{"formula": "LaY4GaSe4", "sg": "Cm", "xc": "DFT-r2SCAN", "remark": "doubtful: it includes the strain energy of another functional's geometry", "energy of mixing from La5GaSe4 and Y5GaSe4 in the I4/m structure [meV/atom]": 14.61}